We ran RPBE on Ir diffusion along the Σ5 (210)[001] symmetric tilt grain boundary in fcc Rh (remark: the same calculation in r2SCAN missed its lab check; may depend on the cell's width) and found that its energy barrier for migration along [001] of the pair formed by Ir on a Rh site and a Rh vacancy is 1.20 eV.